{"compound": "zinc-blende NbN", "method": "DFT (PBE)", "density of states within about 0.2 eV of the Fermi energy [states/eV per atom]": 0.699, "average vF [10⁵ m/s]": 3.758}
{"compound": "hexagonal SbTaBi2Cl2", "space_group": "P-6m2, No. 187", "method": "vdW-DF-cx", "density of states within about 0.2 eV of the Fermi energy [states/eV per atom]": 0.449}
{"compound": "Cd2Bi", "space_group": "P63/mmc", "method": "r2SCAN meta-GGA", "density of states within about 0.2 eV of the Fermi energy [states/eV per atom]": 0.444}
{"compound": "TiTaRu2", "space_group": "Fm-3m", "method": "DFT-LDA", "remark": "doubtful", "density of states within about 0.2 eV of the Fermi energy [states/eV per atom]": 0.812}
{"compound": "ThCr2Si2-type SrPd2Sb2", "space_group": "I4/mmm, No. 139", "system": "under biaxial strain of -0.75% in the (001) plane", "method": "DFT (PBE)", "density of states within about 0.2 eV of the Fermi energy [states/eV per atom]": 0.398, "total energy per atom referenced to zero strain [meV/atom]": 0.761, "average in-plane stress (σxx + σyy)/2 (tensile > 0) [GPa]": -0.687}
{"compound": "PtSn4", "space_group": "Ccce", "system": "+1.5% biaxial strain in the (001) plane, other dimensions held", "method": "r2SCAN meta-GGA", "density of states within about 0.2 eV of the Fermi energy [states/eV per atom]": 0.315, "average in-plane stress (σxx + σyy)/2 (tensile > 0) [GPa]": 2.221}
{"compound": "VMn", "space_group": "Pm-3m", "system": "+3.6% shear strain between [001] and [110]", "method": "WC", "remark": "doubtful", "density of states within about 0.2 eV of the Fermi energy [states/eV per atom]": 0.363}
{"compound": "HfTi3Si4", "space_group": "Pmmm", "system": "+6.75% shear strain between [001] and [100]", "method": "DFT (PBEsol)", "density of states within about 0.2 eV of the Fermi energy [states/eV per atom]": 0.562, "total energy per atom referenced to zero strain [meV/atom]": 32.91, "shear stress τ [GPa]": 10.55}